Relaxed structures from a DFT study of interstitial H near the interface of SiO2 on Si(110)

They can include metastable forms and reference structures, such as a clean host or a free molecule. Learned potentials proposed many of the starting structures, and made any amorphous part.

A periodic cell (H7O73Si152, charge -1), relaxed in HSE06:
232
Lattice="10.8886 0 0 0 11.5491 0 -0.1241 0.8352 31.0585" pbc="T T T"
Si 1.521 4.081 0.538
Si 1.513 0.304 0.639
Si 7.93 2.153 0.651
Si 2.865 6.033 0.692
Si 7.96 6.075 0.651
Si 1.442 7.889 0.677
Si 2.731 9.856 0.732
Si 6.621 0.208 0.848
Si 2.912 2.192 0.787
Si 8.06 9.923 0.812
Si 6.676 4.125 0.867
Si 6.684 8.025 0.871
Si 0.028 4.106 2.438
Si 0.013 0.288 2.505
Si 9.504 2.19 2.452
Si 9.519 6.031 2.458
Si -0.007 7.95 2.548
Si 9.539 9.9 2.622
Si 4.069 6.03 2.709
Si 3.996 9.875 2.715
Si 5.346 0.242 2.779
Si 4.058 2.202 2.803
Si 5.404 4.113 2.797
Si 5.381 7.983 2.788
Si 1.292 0.273 4.515
Si 8.185 2.187 4.462
Si 1.284 4.119 4.478
Si 8.189 6.033 4.464
Si 1.295 7.956 4.526
Si 6.819 0.262 4.585
Si 2.634 2.198 4.624
Si 6.837 4.113 4.609
Si 2.651 6.035 4.563
Si 6.829 7.96 4.607
Si 2.634 9.888 4.593
Si 8.181 9.89 4.559
Si 9.499 2.188 6.426
Si 10.848 4.118 6.429
Si 9.495 6.042 6.432
Si 5.422 0.268 6.483
Si 10.853 0.266 6.46
Si 4.054 2.195 6.497
Si 5.43 4.114 6.493
Si 4.056 6.034 6.463
Si 5.423 7.961 6.496
Si 10.853 7.96 6.462
Si 4.054 9.89 6.477
Si 9.504 9.888 6.492
Si 1.341 0.264 8.381
Si 6.77 0.267 8.404
Si 2.697 2.193 8.409
Si 8.133 2.191 8.356
Si 1.334 4.116 8.356
Si 6.773 4.114 8.411
Si 2.703 6.038 8.386
Si 8.128 6.042 8.361
Si 1.343 7.963 8.371
Si 6.766 7.965 8.424
Si 2.705 9.888 8.407
Si 8.128 9.889 8.401
Si 4.049 2.191 10.329
Si 9.5 2.189 10.276
Si -0.032 4.12 10.279
Si 5.413 4.115 10.327
Si 4.056 6.041 10.314
Si 9.497 6.046 10.277
Si -0.02 7.964 10.289
Si 4.054 9.889 10.341
Si 9.504 9.885 10.308
Si -0.028 11.811 10.303
Si 5.411 11.816 10.324
Si 5.416 7.967 10.353
Si 2.67 2.189 12.233
Si 8.136 2.187 12.199
Si 1.324 4.126 12.209
Si 6.782 4.119 12.234
Si 2.691 6.048 12.226
Si 8.143 6.045 12.208
Si 1.328 7.97 12.219
Si 8.153 9.89 12.235
Si 1.322 11.805 12.239
Si 6.784 11.802 12.23
Si 6.783 7.975 12.277
Si 2.693 9.89 12.265
Si 4.069 2.174 14.116
Si 9.518 2.185 14.098
Si -0.032 4.121 14.133
Si 5.401 4.11 14.141
Si 4.072 6.065 14.136
Si 9.497 6.062 14.124
Si -0.014 7.971 14.145
Si 5.413 11.809 14.143
Si 5.41 7.989 14.208
Si 4.025 9.895 14.222
Si 9.493 9.874 14.169
Si -0.032 11.803 14.169
Si 8.201 2.193 16.026
Si 1.469 4.103 15.956
Si 6.789 4.101 16.03
Si 2.678 6.092 16.014
Si 8.086 6.055 16.006
Si 6.792 11.83 16.044
Si 2.77 2.153 16.056
Si 1.212 7.958 16.144
Si 8.098 9.886 16.075
Si 1.324 11.836 16.107
Si 6.704 7.981 16.185
Si 2.631 9.859 16.156
Si 0.16 4.227 17.84
Si 9.554 6.029 17.805
Si 9.652 2.334 17.913
Si 4.14 2.174 17.988
Si 5.449 4.123 17.976
Si 3.991 5.985 17.958
Si 9.482 9.861 17.955
Si -0.07 11.79 18.033
Si 5.449 11.768 17.977
Si -0.039 7.947 18.131
Si 5.257 7.931 18.142
Si 3.953 9.962 18.143
O 8.605 2.784 19.114
O 8.627 5.541 19.108
H 3.229 2.185 19.17
O 6.389 4.166 19.338
O 0.957 4.382 19.296
O 3.086 5.933 19.329
O 8.554 10.05 19.329
O 6.427 11.652 19.301
O 0.826 11.581 19.408
O 3.113 10.297 19.537
O 6.06 7.659 19.581
Si 7.973 4.173 19.661
Si 1.891 5.33 20.219
Si 7.45 10.806 20.212
Si 1.749 10.646 20.352
H 9.842 7.912 20.85
O 1.095 9.258 20.807
O 1.096 6.515 20.949
Si 6.109 8.17 21.101
O 6.684 9.677 21.088
O 8.265 4.141 21.232
Si 0.353 7.911 21.301
O 8.092 11.858 21.266
O 2.519 4.416 21.395
O 1.934 11.475 21.729
O 4.637 8.222 21.791
O 6.97 7.19 22.089
O 4.965 3.946 22.335
O 3.132 2.061 22.408
Si 3.371 3.654 22.493
Si 8.716 4.581 22.689
Si 7.717 0.803 22.753
O 6.628 1.985 22.774
O 9.173 6.139 22.796
H 0.392 7.982 22.785
Si 2.083 0.963 22.945
O 9.953 3.697 23.206
Si 8.089 7.249 23.272
O 0.719 1.695 23.431
Si 6.092 3.383 23.359
Si 4.463 8.333 23.392
O 8.421 8.838 23.44
O 9.053 1.242 23.525
O 7.369 4.351 23.579
O 7.038 11.144 23.551
O 3.23 9.283 23.764
Si 10.206 2.279 23.942
O 2.954 4.057 24.02
O 4.121 6.865 24.001
O 5.834 8.911 24.045
H 0.504 9.271 24.065
Si 7.244 9.697 24.184
O 2.655 11.752 24.26
O 0.82 9.895 24.724
O 5.346 3.243 24.803
O 7.823 6.83 24.837
Si 2.398 10.236 24.769
Si 3.903 3.784 25.309
Si 3.607 6.678 25.526
O 10.096 2.528 25.55
O 2.005 6.919 25.634
O 7.615 9.923 25.74
O 10.278 7.115 25.933
O 9.036 4.862 26.132
O 4.02 5.212 26.071
Si 8.797 6.459 26.078
O 3.256 2.677 26.277
O 2.908 10.036 26.298
H 6.655 12.237 26.267
O 4.355 7.819 26.378
Si 9.461 3.428 26.734
Si 0.805 7.034 26.706
Si 6.79 10.872 26.772
O 5.35 10.22 26.996
Si 4.088 9.252 27.074
O 8.147 2.781 27.44
O 8.117 7.023 27.431
O 1.395 1.295 27.594
Si 2.665 2.28 27.713
O 0.891 5.774 27.695
O 1.022 8.303 27.668
O 10.5 3.587 27.968
O 7.518 10.882 28.213
O 9.896 12.017 28.379
O 2.192 3.629 28.475
O 9.708 9.42 28.522
O 3.768 1.499 28.606
Si 0.811 4.46 28.595
O 3.862 8.872 28.635
O 7.396 4.941 28.734
Si 7.471 3.346 28.799
Si 7.415 6.538 28.794
Si 0.384 9.169 28.85
Si 0.573 12.107 28.768
O 5.948 2.842 28.889
O 5.902 7.112 28.881
O 1.14 10.6 28.928
Si 8.953 10.801 28.894
Si 4.757 7.971 29.642
Si 4.809 2.058 29.704
O 8.315 2.91 30.123
O 8.285 6.978 30.101
O 0.707 1.309 30.196
O 0.576 4.835 30.152
O 0.51 8.494 30.309
O 3.758 6.981 30.446
O 8.831 10.875 30.496
O 5.518 0.892 30.566
H 3.549 10.696 30.65
O 3.994 3.024 30.711
O 5.514 8.969 30.657
H 5.592 5.013 30.795

A periodic cell (H7O73Si152, charge -1), relaxed in HSE06:
232
Lattice="10.8886 0 0 0 11.5491 0 -0.1241 0.8352 31.0585" pbc="T T T"
Si 1.52 0.301 0.648
Si 1.52 4.07 0.551
Si 7.935 2.149 0.655
Si 2.865 6.022 0.698
Si 7.965 6.072 0.655
Si 1.445 7.882 0.669
Si 2.735 9.85 0.732
Si 6.622 0.207 0.85
Si 2.917 2.188 0.797
Si 8.061 9.922 0.816
Si 6.681 4.122 0.868
Si 6.689 8.021 0.876
Si 0.029 4.101 2.446
Si 0.015 0.283 2.509
Si 9.506 2.185 2.455
Si 9.522 6.027 2.461
Si -0.004 7.946 2.542
Si 9.542 9.896 2.623
Si 4.07 6.026 2.713
Si 3.998 9.87 2.716
Si 5.348 0.237 2.781
Si 4.064 2.198 2.81
Si 5.408 4.111 2.799
Si 5.384 7.979 2.79
Si 1.295 0.269 4.517
Si 8.187 2.183 4.464
Si 1.288 4.115 4.482
Si 8.192 6.03 4.466
Si 1.297 7.953 4.522
Si 6.822 0.257 4.586
Si 2.636 2.195 4.627
Si 6.841 4.11 4.61
Si 2.653 6.032 4.566
Si 6.831 7.957 4.609
Si 2.636 9.884 4.593
Si 8.184 9.886 4.561
Si 9.501 2.184 6.427
Si 10.85 4.115 6.43
Si 9.498 6.04 6.432
Si 5.424 0.265 6.482
Si 10.855 0.263 6.461
Si 4.057 2.192 6.497
Si 5.432 4.111 6.493
Si 4.058 6.031 6.464
Si 5.425 7.958 6.498
Si 10.856 7.958 6.458
Si 4.057 9.886 6.477
Si 9.507 9.885 6.493
Si 1.344 0.262 8.381
Si 6.773 0.264 8.403
Si 2.699 2.191 8.408
Si 8.135 2.188 8.355
Si 1.337 4.114 8.355
Si 6.776 4.112 8.41
Si 2.705 6.036 8.385
Si 8.13 6.04 8.359
Si 1.346 7.96 8.366
Si 6.769 7.962 8.425
Si 2.707 9.886 8.405
Si 8.13 9.887 8.4
Si 4.051 2.189 10.328
Si 9.502 2.187 10.274
Si -0.031 4.119 10.276
Si 5.414 4.114 10.325
Si 4.058 6.039 10.312
Si 9.499 6.044 10.275
Si -0.018 7.962 10.282
Si 4.056 9.888 10.339
Si 9.506 9.883 10.306
Si -0.026 11.809 10.301
Si 5.413 11.814 10.321
Si 5.418 7.965 10.353
Si 2.67 2.188 12.229
Si 8.138 2.186 12.196
Si 1.326 4.125 12.204
Si 6.785 4.118 12.23
Si 2.693 6.047 12.222
Si 8.145 6.044 12.205
Si 1.33 7.969 12.209
Si 8.155 9.888 12.233
Si 1.324 11.803 12.237
Si 6.786 11.801 12.225
Si 6.785 7.975 12.277
Si 2.694 9.889 12.262
Si 4.07 2.173 14.111
Si 9.52 2.184 14.095
Si -0.031 4.12 14.125
Si 5.402 4.109 14.135
Si 4.074 6.065 14.132
Si 9.5 6.063 14.12
Si -0.011 7.971 14.134
Si 5.413 11.809 14.136
Si 5.412 7.988 14.208
Si 4.027 9.894 14.219
Si 9.494 9.873 14.166
Si -0.03 11.803 14.166
Si 1.472 4.101 15.942
Si 8.2 2.192 16.02
Si 6.792 4.101 16.021
Si 2.679 6.092 16.007
Si 8.088 6.054 16.001
Si 6.793 11.829 16.035
Si 2.773 2.152 16.05
Si 1.214 7.96 16.129
Si 8.098 9.886 16.071
Si 1.325 11.836 16.104
Si 6.705 7.98 16.187
Si 2.633 9.86 16.151
Si 0.161 4.22 17.823
Si 9.561 6.029 17.795
Si 9.65 2.333 17.907
Si 3.993 5.984 17.949
Si 9.483 9.864 17.948
Si 4.144 2.175 17.981
Si 5.453 4.124 17.965
Si -0.068 11.79 18.031
Si 5.455 11.77 17.969
Si 5.253 7.933 18.145
Si -0.039 7.951 18.106
Si 3.956 9.968 18.138
O 8.614 2.79 19.115
O 8.633 5.547 19.1
H 3.235 2.186 19.165
O 6.394 4.17 19.326
O 0.971 4.355 19.272
O 3.092 5.919 19.322
O 8.559 10.049 19.326
O 6.436 11.655 19.291
O 0.828 11.582 19.405
O 3.125 10.318 19.533
O 6.04 7.658 19.591
Si 7.977 4.181 19.652
Si 1.883 5.322 20.196
Si 7.455 10.806 20.206
Si 1.753 10.643 20.346
O 1.113 9.243 20.768
O 1.055 6.503 20.882
H 9.873 7.944 20.941
Si 6.101 8.179 21.108
O 6.684 9.682 21.082
O 8.259 4.159 21.226
Si 0.397 7.915 21.332
O 8.091 11.859 21.264
O 2.495 4.432 21.399
O 1.925 11.466 21.73
O 4.636 8.247 21.811
O 6.968 7.198 22.092
O 4.946 3.953 22.325
O 3.107 2.07 22.392
Si 3.353 3.661 22.485
Si 7.699 0.806 22.745
O 6.615 1.994 22.749
Si 8.698 4.591 22.688
O 9.167 6.146 22.814
Si 2.064 0.969 22.933
O 0.579 8.029 22.948
O 9.934 3.705 23.208
Si 6.076 3.386 23.343
Si 8.085 7.27 23.277
O 0.689 1.69 23.41
Si 4.458 8.357 23.412
O 8.406 8.857 23.445
O 9.025 1.249 23.535
H 0.449 7.227 23.452
O 7.007 11.154 23.543
O 7.349 4.358 23.571
O 3.262 9.336 23.809
Si 10.185 2.284 23.935
O 2.939 4.057 24.016
O 4.098 6.885 24.004
O 5.838 8.905 24.074
Si 7.235 9.714 24.19
O 2.624 11.782 24.266
O 5.333 3.236 24.788
O 7.818 6.841 24.841
H 0.975 9.934 24.783
Si 2.398 10.268 24.807
Si 3.896 3.783 25.3
O 10.092 2.529 25.546
Si 3.594 6.676 25.527
O 1.986 6.893 25.641
O 7.627 9.965 25.739
O 10.277 7.093 25.931
O 9.017 4.857 26.128
O 4.018 5.21 26.061
Si 8.786 6.455 26.079
O 3.252 2.679 26.274
O 2.929 10.068 26.337
H 6.591 12.241 26.282
O 4.327 7.811 26.395
Si 9.456 3.427 26.732
Si 0.797 7.029 26.722
Si 6.784 10.882 26.785
O 5.379 10.171 27.04
Si 4.089 9.244 27.1
O 8.15 2.774 27.446
O 8.12 7.025 27.436
O 1.398 1.301 27.598
O 1.005 8.334 27.636
Si 2.667 2.288 27.713
O 0.883 5.803 27.748
O 10.503 3.599 27.958
O 7.528 10.919 28.216
O 9.906 12.031 28.387
O 2.192 3.64 28.47
O 9.707 9.435 28.524
O 3.771 1.509 28.606
Si 0.807 4.461 28.609
O 7.41 4.939 28.735
O 3.85 8.854 28.657
Si 7.476 3.344 28.804
Si 7.418 6.536 28.799
Si 0.383 9.179 28.846
Si 0.582 12.116 28.777
O 5.95 2.848 28.895
O 5.903 7.103 28.886
O 1.144 10.606 28.933
Si 8.957 10.819 28.901
Si 4.81 2.063 29.708
Si 4.758 7.956 29.655
O 8.32 2.905 30.126
O 8.289 6.979 30.104
O 0.719 1.317 30.203
O 0.568 4.808 30.171
O 0.522 8.485 30.295
O 3.767 6.959 30.458
O 8.837 10.883 30.503
O 5.518 0.894 30.567
H 3.553 10.696 30.65
O 3.993 3.026 30.714
O 5.516 8.959 30.663
H 5.6 5.008 30.795

A periodic cell (H13O146Si304, charge +1), relaxed in HSE06:
463
Lattice="10.8886 11.5491 0 -10.8886 11.5491 0 -0.1241 0.8352 31.0585" pbc="T T T"
Si 1.544 4.121 0.526
Si -9.383 11.866 0.644
Si 1.529 15.64 0.56
Si -2.934 6.085 0.66
Si 2.881 6.071 0.696
Si 1.439 7.91 0.73
Si -8.16 9.87 0.741
Si 1.51 11.867 0.657
Si -2.962 13.718 0.656
Si 7.933 13.712 0.669
Si -2.918 17.632 0.656
Si 2.859 17.597 0.712
Si 1.439 19.451 0.713
Si -2.833 9.935 0.826
Si 2.731 9.873 0.754
Si 8.074 9.935 0.841
Si 2.918 13.748 0.797
Si -7.982 13.754 0.773
Si -4.207 8.037 0.872
Si 6.711 8.038 0.901
Si -4.266 11.77 0.855
Si 6.631 11.763 0.87
Si -4.214 15.691 0.872
Si 6.675 15.683 0.881
Si 0.036 4.125 2.426
Si 0.018 0.303 2.517
Si -1.375 2.206 2.459
Si -1.369 6.043 2.463
Si 0.01 11.851 2.518
Si -1.384 13.754 2.457
Si 0.032 15.665 2.453
Si -1.362 17.589 2.466
Si -0.012 7.962 2.587
Si -1.348 9.913 2.632
Si -0.005 19.51 2.579
Si -1.335 21.464 2.643
Si 4.083 6.048 2.714
Si -6.891 9.887 2.721
Si 4.005 9.886 2.73
Si 4.073 17.591 2.72
Si -5.507 7.996 2.791
Si 5.391 7.998 2.804
Si -5.548 11.807 2.781
Si 5.35 11.803 2.796
Si -6.835 13.767 2.795
Si 4.062 13.758 2.814
Si -5.483 15.675 2.803
Si 5.403 15.673 2.81
Si 1.29 4.133 4.47
Si -2.698 6.045 4.468
Si -9.587 11.835 4.52
Si 1.296 11.833 4.523
Si -2.703 13.748 4.465
Si 8.191 13.751 4.467
Si 1.291 15.678 4.487
Si -2.696 17.593 4.468
Si 2.656 6.048 4.564
Si -4.056 7.973 4.608
Si 1.301 7.967 4.554
Si 6.839 7.973 4.619
Si -8.252 9.899 4.599
Si -2.709 9.905 4.565
Si 2.637 9.9 4.604
Si 8.187 9.904 4.571
Si -4.07 11.825 4.586
Si 6.828 11.824 4.596
Si -8.251 13.762 4.622
Si 2.636 13.757 4.633
Si -4.048 15.674 4.614
Si 6.842 15.674 4.617
Si 2.655 17.594 4.573
Si 1.302 19.515 4.55
Si -1.383 2.2 6.427
Si -0.036 4.13 6.421
Si -1.388 6.053 6.433
Si -1.386 13.747 6.427
Si -0.037 15.676 6.433
Si -1.387 17.601 6.434
Si -0.03 0.278 6.461
Si 4.062 6.046 6.462
Si -5.462 7.972 6.496
Si -0.035 7.971 6.485
Si 5.427 7.972 6.501
Si -6.828 9.9 6.479
Si -1.381 9.9 6.496
Si 4.062 9.901 6.483
Si -5.464 11.829 6.483
Si -0.034 11.826 6.465
Si 5.428 11.829 6.489
Si -6.827 13.757 6.492
Si 4.061 13.754 6.501
Si -5.455 15.676 6.496
Si 5.433 15.674 6.499
Si 4.062 17.594 6.468
Si -0.032 19.519 6.483
Si -1.375 21.449 6.499
Si 1.341 4.127 8.346
Si 2.706 6.049 8.384
Si -2.757 6.053 8.359
Si -4.116 7.975 8.421
Si 1.349 7.974 8.393
Si 6.774 7.975 8.424
Si -8.18 9.899 8.406
Si -2.757 9.899 8.402
Si 2.708 9.899 8.41
Si 8.133 9.899 8.402
Si -9.539 11.825 8.376
Si -4.113 11.826 8.403
Si 1.348 11.824 8.381
Si 6.778 11.826 8.407
Si -2.753 13.749 8.354
Si 8.137 13.75 8.354
Si -8.185 13.753 8.402
Si 2.703 13.751 8.41
Si -4.109 15.675 8.411
Si 1.341 15.675 8.355
Si 6.78 15.674 8.414
Si -2.755 17.602 8.359
Si 2.707 17.596 8.389
Si 1.351 19.522 8.391
Si -1.381 2.198 10.268
Si -0.028 4.129 10.265
Si -1.384 6.056 10.271
Si 4.062 6.051 10.309
Si -5.468 7.976 10.347
Si -0.016 7.975 10.314
Si 5.42 7.976 10.347
Si -6.828 9.898 10.337
Si -1.378 9.896 10.308
Si 4.06 9.898 10.341
Si -10.91 11.822 10.293
Si -5.472 11.823 10.321
Si -0.023 11.821 10.299
Si 5.417 11.823 10.324
Si -6.831 13.75 10.321
Si -1.382 13.747 10.27
Si 4.058 13.748 10.328
Si -5.471 15.674 10.325
Si -0.027 15.677 10.273
Si 5.417 15.673 10.328
Si -1.382 17.605 10.271
Si 4.062 17.6 10.313
Si -0.015 19.524 10.312
Si -1.376 21.445 10.304
Si 1.33 4.132 12.189
Si -2.742 6.056 12.194
Si 2.696 6.053 12.22
Si 1.336 7.977 12.25
Si -2.729 9.896 12.232
Si 8.16 9.896 12.225
Si -9.556 11.814 12.223
Si -4.097 11.811 12.225
Si 1.33 11.813 12.231
Si 6.792 11.811 12.227
Si -8.211 13.747 12.22
Si -2.746 13.744 12.189
Si 2.677 13.745 12.228
Si 8.142 13.744 12.188
Si -4.096 15.677 12.227
Si 1.332 15.681 12.198
Si 6.791 15.676 12.231
Si -2.74 17.604 12.194
Si 2.697 17.601 12.223
Si 1.338 19.525 12.248
Si -4.1 7.984 12.267
Si 6.791 7.984 12.264
Si -8.19 9.899 12.261
Si 2.698 9.899 12.266
Si -1.365 2.19 14.083
Si -0.029 4.125 14.106
Si -1.387 6.062 14.109
Si 4.085 6.07 14.119
Si -5.469 11.82 14.133
Si 5.419 11.819 14.137
Si -6.813 13.733 14.103
Si -1.364 13.739 14.085
Si 4.071 13.73 14.113
Si -5.477 15.663 14.132
Si -0.026 15.672 14.116
Si 5.409 15.661 14.136
Si -1.385 17.608 14.108
Si 4.084 17.616 14.124
Si -0.022 23.363 14.147
Si -5.473 7.993 14.195
Si -0.021 7.977 14.182
Si 5.419 7.994 14.19
Si -6.849 9.902 14.208
Si -1.39 9.89 14.169
Si 4.041 9.901 14.212
Si -0.022 11.812 14.159
Si -0.019 19.523 14.179
Si -1.386 21.438 14.156
Si 1.468 4.108 15.922
Si 1.463 15.652 15.941
Si -2.824 6.054 15.966
Si 2.719 6.07 16.017
Si -2.821 9.902 16.047
Si 8.078 9.902 16.034
Si 6.78 11.846 16.045
Si -4.106 11.853 16.042
Si -8.112 13.717 16.037
Si -2.678 13.745 16.01
Si 8.206 13.742 16.008
Si -4.099 15.639 16.029
Si 6.79 15.638 16.031
Si -2.815 17.598 15.969
Si 2.717 17.612 16.02
Si 1.302 7.969 16.144
Si 1.334 11.845 16.094
Si -9.55 11.851 16.073
Si 2.775 13.713 16.052
Si 1.302 19.511 16.141
Si -4.194 7.984 16.18
Si 6.708 7.984 16.168
Si -8.22 9.895 16.154
Si 2.676 9.896 16.165
Si 0.168 4.194 17.806
Si -1.393 5.937 17.778
Si 0.176 15.739 17.839
Si -1.388 17.48 17.786
Si -1.249 2.327 17.895
Si -1.249 13.876 17.905
Si -1.45 21.521 17.918
Si 4.039 5.977 17.951
Si -0.225 7.969 17.979
Si -1.486 9.975 17.951
Si -5.438 11.792 17.98
Si -0.047 11.819 18.018
Si 5.457 11.791 17.994
Si -6.769 13.728 17.98
Si 4.128 13.728 17.991
Si -5.431 15.649 17.976
Si 5.471 15.649 17.984
Si 4.036 17.514 17.955
Si -0.212 19.505 17.983
Si -0.029 23.377 17.999
Si -5.622 7.933 18.142
Si 5.295 7.933 18.134
Si -6.908 9.974 18.141
Si 3.989 9.965 18.158
O -2.284 5.504 19.104
O -2.287 14.298 19.118
O 8.618 14.305 19.12
O -2.293 17.046 19.104
O 0.989 4.341 19.243
H -7.673 13.742 19.168
H 3.226 13.741 19.181
O 3.106 5.919 19.306
O 8.583 10.148 19.322
O -4.479 11.7 19.316
O 6.437 11.713 19.317
O 0.994 15.879 19.28
O 3.122 17.431 19.318
O -2.339 10.135 19.362
O -10.029 11.613 19.37
O 0.841 11.587 19.395
O -4.516 15.666 19.355
O 6.388 15.667 19.362
O 6.146 7.674 19.546
O -7.763 10.296 19.528
O 3.104 10.251 19.544
O -4.82 7.671 19.578
Si -2.918 4.13 19.683
Si -2.935 15.674 19.676
Si 1.891 5.315 20.166
Si -3.475 10.857 20.25
Si 7.472 10.879 20.224
Si 1.906 16.858 20.196
Si 0.263 7.898 20.255
Si 1.738 10.629 20.336
Si -9.133 10.663 20.327
Si 0.291 19.461 20.262
O 1.055 20.815 20.718
O 1.038 6.555 20.755
O 1.028 9.242 20.777
O 1.061 18.113 20.756
H -1.054 7.903 20.921
H -1.028 19.47 20.92
Si -4.793 8.181 21.102
Si 6.231 8.182 21.065
O -4.23 9.694 21.083
O 6.74 9.709 21.065
O -2.594 4.123 21.242
O -2.628 15.66 21.238
O -2.864 11.908 21.321
O 8.1 11.916 21.292
O 2.451 4.478 21.417
O 2.469 16.032 21.459
O -8.97 11.454 21.718
O -6.267 8.212 21.785
O 4.771 8.204 21.79
O 1.894 11.399 21.753
O -3.76 18.776 22.029
O -3.919 7.2 22.072
O 4.914 15.436 22.346
O -5.993 15.527 22.339
O -7.819 13.624 22.365
O 3.003 13.615 22.38
Si -7.583 15.212 22.481
Si 3.315 15.201 22.521
Si -2.186 4.583 22.709
Si -2.2 16.135 22.694
O -1.731 6.145 22.814
Si 7.712 12.348 22.797
Si -3.273 12.368 22.814
O 6.585 13.494 22.836
O -4.341 13.569 22.844
O -1.642 17.658 22.777
Si -8.837 12.503 22.931
Si 1.956 12.521 22.907
O -0.953 3.705 23.245
Si -2.82 7.26 23.271
O 0.567 13.199 23.343
O -1.018 15.215 23.252
Si -2.677 18.808 23.254
O 0.69 1.683 23.424
Si -6.457 8.315 23.388
Si 4.66 8.398 23.379
O -2.493 8.853 23.445
Si 6.058 14.914 23.379
Si -4.857 14.996 23.374
O -2.286 20.385 23.445
O -3.966 11.131 23.549
O 7.079 11.078 23.546
O -3.582 15.973 23.547
O -3.558 4.348 23.558
O -1.956 12.769 23.639
O 9.023 12.806 23.591
H 0.794 9.338 23.651
O 3.686 9.615 23.744
O -7.685 9.271 23.759
Si -0.691 2.283 23.973
O 2.866 4.057 24.004
O 4.017 7.019 23.986
O -5.076 8.87 24.043
Si -0.777 13.804 23.981
O 4.092 18.397 23.999
O 6.074 8.742 24.068
O 2.921 15.568 24.055
Si -3.693 9.694 24.189
Si 7.413 9.663 24.203
O -8.232 11.756 24.237
O 2.414 11.776 24.287
O 1.234 9.307 24.507
H 0.376 20.72 24.618
O 0.785 21.585 24.631
Si 2.594 10.259 24.722
O -3.096 6.839 24.835
Si -8.509 10.244 24.754
O 5.328 14.798 24.828
O -5.602 14.922 24.826
O -2.976 18.379 24.811
H 1.617 7.968 24.973
Si 3.885 15.328 25.344
Si -7.085 15.357 25.303
Si 3.596 6.752 25.508
Si 3.608 18.233 25.539
O -0.765 2.544 25.58
O 1.898 7.14 25.557
O -0.784 14.054 25.586
O -3.293 9.94 25.733
O 2.011 18.498 25.663
O 7.754 9.93 25.754
O 3.813 5.273 26.042
O -0.659 7.107 25.989
O -0.576 18.692 25.96
O -1.889 4.858 26.121
Si -2.163 6.445 26.092
O -1.798 16.415 26.144
O 3.999 16.763 26.087
Si -2.05 18.009 26.088
H 6.772 12.246 26.245
O -8.008 10.006 26.281
O 2.915 10.033 26.285
H -4.23 12.264 26.263
O -7.68 14.243 26.281
O 3.255 14.211 26.309
O -6.511 7.825 26.369
O 4.311 7.834 26.417
Si 6.873 10.877 26.747
Si -1.43 3.439 26.75
Si 0.711 7.038 26.803
O 5.4 10.237 26.834
Si -4.118 10.896 26.767
Si -1.413 14.974 26.765
Si 0.828 18.57 26.757
O -5.568 10.257 26.961
Si -6.806 9.258 27.063
Si 4.139 9.309 27.083
O -2.818 7.021 27.44
O -2.747 14.352 27.445
O -2.769 18.571 27.419
O 8.164 14.326 27.464
O 1.074 5.711 27.574
O -9.507 12.826 27.604
O 1.399 12.827 27.614
Si -8.228 13.794 27.726
Si 2.669 13.812 27.749
O 0.909 17.288 27.703
O 1.03 19.833 27.725
O 0.981 8.276 27.756
O -0.387 3.665 27.97
O -0.38 15.115 28.002
O 7.504 10.848 28.227
O -3.391 10.891 28.206
O -1.002 12.018 28.375
O 9.882 12.003 28.382
O 2.204 3.585 28.514
O -1.209 9.428 28.541
O 2.198 15.156 28.516
O -1.186 20.956 28.541
Si 0.86 4.461 28.591
O -7.022 8.887 28.624
O 3.94 8.98 28.641
O -7.103 13.02 28.587
O 3.775 13.022 28.628
Si 0.819 15.99 28.63
O -3.509 4.934 28.729
O -3.527 16.509 28.723
Si -3.508 6.529 28.814
Si -10.332 12.095 28.784
Si 0.558 12.113 28.789
Si -3.433 14.914 28.803
Si 7.469 14.89 28.818
Si -3.474 18.104 28.792
O -5.015 7.102 28.895
Si 0.339 9.188 28.927
O 1.122 10.598 28.945
Si -1.964 10.819 28.902
Si 8.945 10.786 28.915
O -4.951 14.394 28.877
O 5.953 14.367 28.894
O -4.98 18.71 28.865
Si 0.375 20.71 28.894
O 1.129 22.141 28.955
Si -6.147 7.985 29.65
Si 4.788 8.025 29.658
Si -6.076 13.595 29.699
Si 4.817 13.592 29.725
O 0.626 4.939 30.109
O -2.617 6.974 30.102
O -2.585 14.486 30.123
O 8.321 14.472 30.139
O -2.605 18.535 30.099
O -10.2 12.863 30.201
O 0.689 12.859 30.214
O 0.578 16.387 30.176
O 3.745 7.056 30.423
O 0.465 8.517 30.377
O 0.487 20.047 30.356
O -2.074 10.902 30.5
O 8.828 10.879 30.512
O 3.734 18.558 30.453
O -5.356 12.441 30.563
O 5.53 12.43 30.587
O -5.374 8.982 30.654
O 5.549 9.001 30.679
H -7.346 10.703 30.655
H 3.538 10.699 30.663
O -6.902 14.559 30.696
O 4.002 14.566 30.722
H -5.303 16.581 30.803
H 5.592 16.567 30.807
